DFT results

- CuCs₂Br₂Cl₂ (space group Cmce, No. 64): r2SCAN+rVV10 magnetization M 0.14 μB per atom
- ZnVTi₂N (space group P4/mmm, No. 123): r2SCAN meta-GGA electric field gradient Vzz at N -0.89 ×10²¹ V/m², N-site field-gradient asymmetry parameter 0.00, absolute value of the nuclear quadrupole coupling constant of nitrogen 0.440 MHz, highest NQR transition frequency for N 0.330 MHz